Computed values

Formula & Space group & Method & Bulk modulus [GPa] \\
\hline
GaAgMg2Te4 & #121 & PET-OMAD-S (machine-learned potential) & 39 \\
Ba2MgSe2Cl2 & I4/mmm & GGA-PBEsol & 37 \\
Ba3TiSn2O9 & P-3m1 & PET-MAD-S 1.6 (machine-learned potential) & 160 \\
PbNi2O4 & #227 & HSE & 169 \\
Cd2SrRb2O4 & #12 & MACE-MPA-0+D3(BJ) (machine-learned potential) & 44 \\
MoW4Ta3 & #25 & PET-OMAD-S (machine-learned potential) & 250 \\
Ca6SeTe5 & C2/m & PET-OMAD-S (machine-learned potential) & 41 \\
Ga5NPAs3 & #8 & PET-OMat-S (machine-learned potential) & 72 \\